DFT results

| Compound | Symmetry | System | Method | Remark | Result |
|---|---|---|---|---|---|
| solid Al2(C4H10NO)2(Me)4 (C4H10NO has SMILES CNCCC[O-]) | - | P21/c molecular crystal with 2 formula units in the primitive unit cell | rev-vdW-DF2 | this method missed its lab check on differences between like compounds; melting and decomposition are ignored; this method overstates metal-organics' vapor pressures, on average over tenfold; this functional's sublimation energies depend on the pseudopotentials | log10 of the vapor pressure in Pa (25 °C) -4.2; log10 of the vapor pressure in Pa (100 °C) -0.1; log10 of the vapor pressure in Pa (150 °C) 1.9; log10 of the vapor pressure in Pa (200 °C) 3.4; sublimation temperature at a vapor pressure of 1 Torr 431 K |
| polar orthorhombic ZrO2 containing Si on 12.5% of the cation sites in a planar arrangement, adjacent cation planes normal to the a axis being filled in turn | - | 0 GPa, relaxed Zr28Si4O64 supercell, single domain, 1-axis on the long axis, 3-axis on the polarization vector as defined from cubic fluorite | r2SCAN+rVV10 | not checked against measurements; functionals disagree widely | piezoelectric constant e33 -1.54 C/m² |
| the gas-phase reaction ReCp(CO)2(SMe2) → ReCp(CO)(SMe2) + CO | - | - | CCSD(T)//PBE0-D3(BJ) | not checked against measurements | bond dissociation enthalpy at 298 K 267.1 kJ/mol |
| beryllium-doped ZrO2 in the polar Pca2_1 phase, Be on 3.12% of cation sites with compensating V_O on 1.56% of O sites | - | stress-free, Zr31BeO63 SQS supercell, one configuration | DFT (PBEsol) | not checked against measurements | computed band gap (counting any defect levels) 3.62 eV |
| *CNC(CH3)NC → *CNC(CH2)NC + *H over Rh(111) | - | - | rev-vdW-DF2 | not checked against measurements | reaction energy (each species adsorbed separately) 0.76 eV |
| gas-phase reaction e + W(CF3)Cl5 → W(CF3)Cl4 + Cl⁺ + 2e | - | - | PBE0-D3(BJ)//ωB97X-D3(BJ) | not checked against measurements | thermochemical threshold energy at 0 K 15.19 eV |
| gaseous GeHBr2⁺ | - | cation of: dibromogermyl radical | ωB97M-V//ωB97X-D3(BJ) | - | ground-state spin multiplicity 1 |
| AlH(CH3)2/Al-terminated RuAl(100) with an O precoverage of 16.7 nm⁻² | - | periodic surface cell of 1.07 square nanometres | rev-vdW-DF2 | the surface itself rearranges; an adsorbed state may be short-lived; it may split as it lands; the layer has a lower arrangement that the search missed | shortest bond from adsorbate Al to surface Al 2.76 Å; shortest bond from adsorbate C to surface Al 2.05 Å; longest Al-C bond length within the adsorbate 2.33 Å; Al-H bond length within the adsorbate 1.59 Å |
| amorphous indium gallium zinc oxide with an atomic ratio of In:Ga:Zn = 5:1:3 | - | In atom (bonded to 6 O; 3.05 Å from the defect) at interstitial H (charge +1; as a hydroxyl; nearest metals In at 2.5 Å, In at 2.5 Å, In at 3.0 Å, In at 3.0 Å and In at 3.0 Å) | r2SCAN meta-GGA | such values missed their lab check, which had only other elements; a learned potential made the glass | quadrupole coupling C_Q of ¹¹⁵In -207 MHz; field-gradient asymmetry η 0.57 |
| gaseous AlMe(NiPr2)⁺ | - | singlet, cation of: (diisopropylamido)(methyl)aluminium | ωB97X-D3(BJ) | - | zero-point energy 6.299 eV |
| gas-phase reaction BiH2(CF3) → BiH2 + CF3 | - | - | a collision-limit estimate on ωB97M(2)//PBE0-D3(BJ) | not checked against measurements | log10 of an upper bound on the high-pressure rate constant in s⁻¹ (200 °C) -4.8; log10 of an upper bound on the high-pressure rate constant in s⁻¹ (300 °C) -0.9; log10 of an upper bound on the high-pressure rate constant in s⁻¹ (400 °C) 1.8 |
| TiN(111) surface with a full O monolayer at bulk-continuation N sites, one in three O present as O-H | - | reaction OH* + BuPO3H2 → O2P(OH)Bu* + H2O (BuPO3H2 = butylphosphonic acid), cell footprint 0.93 nm², gas pressure set to 10 Pa | transition-state theory on r2SCAN+rVV10 | this method missed its lab check on sticking probabilities; from a constrained structure, not a true saddle; with estimated vibrations | Arrhenius activation energy of the reaction from the adsorbed state (250 °C) 2.46 eV; log10 of the prefactor of the reaction from the adsorbed state in s⁻¹ (250 °C) 11.3; log10 of the rate constant of the reaction from the adsorbed state in s⁻¹ (250 °C) -12.5; log10 of the reaction probability per collision (250 °C) -16.7 |
| gas-phase dissociation Al(CH2Ph)Cl2 → Al(CH2Ph)Cl + Cl | - | - | r2SCAN-D4//ωB97X-D3(BJ) | not checked against measurements | bond dissociation energy at 0 K 4.98 eV |
| 4-layer stack of InSe in AbbA BaaB AccA CaaC stacking | - | stacking listed bottom to top, anions in uppercase | rev-vdW-DF2 | not checked against measurements | valence band maximum relative to the vacuum above -5.651 eV; conduction band minimum relative to the vacuum above -5.036 eV |
| gaseous Zr(MeCp)2 | - | name: bis(methylcyclopentadienyl)zirconium | binary-encounter-Bethe (BEB) theory on Hartree-Fock orbitals with an ωB97M-V threshold | not checked against measurements; Hartree-Fock's electronic state may differ from DFT's | total electron-impact ionization cross section at 8 eV 1.35 Å²; total electron-impact ionization cross section at 10 eV 3.10 Å²; total electron-impact ionization cross section at 12 eV 5.26 Å²; total electron-impact ionization cross section at 15 eV 8.39 Å²; total electron-impact ionization cross section at 20 eV 14.9 Å²; total electron-impact ionization cross section at 30 eV 24.2 Å² |
| O⁻ production by DEA to gas-phase Ir(O)H with IrH as the neutral fragment | - | - | ωB97M-V//ωB97X-D3(BJ) | not checked against measurements | thermochemical threshold energy at 0 K 3.01 eV |
| clean (10-10)-oriented AlN surface | - | surface Al atom (bonded to 3 N, and to O of the adsorbate; 0.1 Å above the adsorbate-free surface's top heavy atom) beside reacted MeOH (split into CH3O (on Al) and H (on N)), coverage = 1.08/nm2 | r2SCAN+rVV10 | other products may be lower | shortest bond length Al-N 1.89 Å; longest bond length Al-N 1.92 Å; bond length Al-O (to the adsorbate) 1.71 Å |
| free-standing (011) slab of nonpolar orthorhombic (Pbcn) ZrO2 with 12 cation layers | - | indices defined for lattice constants 5.0, 5.6, 5.2 Å, nothing adsorbed | r2SCAN+rVV10 | not checked against measurements; the Pbcn crystal isn't quite a minimum; the film left that phase as it relaxed, and what it became depends on the search | excess energy per surface area (mean of both faces, relative to the crystal) 1.662 J/m²; energy relative to the bulk monoclinic (P21/c) phase 474.7 meV per cation; magnitude of the difference between its faces' vacuum levels 0.01 eV |
| hexamethyldisiloxane adsorbed on α-cristobalite SiO2(101) with 4.9 single silanols per nm² | - | molecularly adsorbed at 0.61 per nm² | ωB97M-V//r2SCAN+rVV10 | the same calculation in r2SCAN+rVV10 missed its lab check | adsorption energy (negative if bound) -0.90 eV |
| CH2CH(a) → CH2(a) + CH(a), NiSi(111), Ni/Si termination | - | - | rev-vdW-DF2 | this method missed its lab check; the barrier may be too low, as DFT didn't follow the whole path | activation barrier from the adsorbed reactant 1.89 eV |
| wurtzite AlN doped with 50% Er on the cation sites | - | zero external stress, single Al24Er24N48 SQS cell, concerted ferroelectric switching via layered hexagonal geometry | r2SCAN+rVV10 | - | mean travel of the anions relative to the cations 0.954 Å; effective charge of an anion over its travel -3.07 e |
| adsorbate-free Cu (111) facet | - | F atom (bonded to Ta; F-Ta 1.84 Å) of intact adsorbed TaF5, coverage = 1.14/nm2 | r2SCAN+rVV10 | - | height above the adsorbate-free surface's top heavy atom 4.6 Å |
| aqueous Si-Si cleavage reaction between HF and the Si(OH)3-SiH3 cluster model of silicon | - | 1 M etchant, 3 more waters treated explicitly, associative channel | ωB97M-V/SMD//B3LYP-D4 | this method missed its lab check | Gibbs energy barrier at 25 °C (largest rise from the reactants or any minimum reached first) 71.5 kJ/mol; log10 of the Eyring rate per bond in s⁻¹ (25 °C, 1 mol/L of etchant) 0.3; log10 of the second-order Eyring rate constant per bond in L mol⁻¹ s⁻¹ (25 °C, dilute limit) 0.3 |
| hexagonal NbN | P-6m2, no. 187 | hydrogen in an interstitial position (H_i), ground-state configuration, H adjacent to 3 Nb and 6 N | r2SCAN meta-GGA | rough, from a coarse k-mesh | relaxation volume 2.6 Å³ |